{"formula": "TiFeCoAl", "sg": "F-43m", "case": "temperature: 300, carriers: electrons, doping: 19", "xc": "r²SCAN", "mobility of electrons at 300 K by AMSET along the second-best axis [cm²/(V s)]": 184, "share of polar phonons in the pure crystal's scattering of electrons at 300 K [%]": 71, "rate at which polar phonons scatter electrons in the pure crystal at 300 K [per ps]": 7.9, "mobility with 10¹⁹ electrons per cm³ at 300 K by AMSET [cm²/(V s)]": 122, "conductivity with 10¹⁹ electrons per cm³ at 300 K by AMSET [S/cm]": 196, "peak power factor with electrons at 300 K by AMSET along the best axis [μW/(cm K²)]": 144.2}
{"formula": "c-zirconium(IV) nitride", "case": "temperature: 300, carriers: electrons, doping: 19", "xc": "r²SCAN", "mobility of electrons at 300 K by AMSET along the second-best axis [cm²/(V s)]": 364, "share of polar phonons in the pure crystal's scattering of electrons at 300 K [%]": 97, "rate at which polar phonons scatter electrons in the pure crystal at 300 K [per ps]": 10.9, "mobility with 10¹⁹ electrons per cm³ at 300 K by AMSET [cm²/(V s)]": 321, "conductivity with 10¹⁹ electrons per cm³ at 300 K by AMSET [S/cm]": 515, "peak power factor with electrons at 300 K by AMSET along the best axis [μW/(cm K²)]": 19.8}